crystal, symmetry, system, functional, remark, formation energy [eV]
AgZn5, P-62m, "neutral B_i, 36-atom supercell, Zn-rich conditions", hybrid DFT (HSE06), doubtful: it includes the strain energy of another functional's geometry, 3.33
ScAgZrSe4, Imma, "neutral V_Sc, 28-atom supercell, elemental reference states", DFT (r2SCAN), -, 7.24